DFT results

1. BiSbSTeSe (space group Cm): DFT-LDA V/N 27 Å^3/atom
2. Hg2Cd3STe4 (space group Imm2): Stillinger-Weber (force field) V/N 32 Å^3/atom
3. PbHg2ZnTe4 (space group Pmm2): mBEEF enthalpy of formation -0.3 eV per atom
4. LaLuP2 (space group R-3m): HSE12s density of electronic states g(E) within roughly 0.2 eV on either side of the Fermi level 0.050 states/eV per atom
5. Ga3Ti2Hf (space group P-3m1): DFT (PBEsol) V/N 16 Å^3/atom
6. TaTlK2Se4 (space group I-42m), biaxial ε∥ = -1.2%, (001) plane: DFT-LDA calculated min. direct gap 1.954 eV
7. PdTi2Sb3 (space group P-4m2): vdW-DF3-opt2 V/N 20 Å^3/atom
8. PdBaO3 (space group P63/mmc): OFR2 (remark: doubtful) reciprocal of the direction-averaged inverse hole effective mass 2.741 m0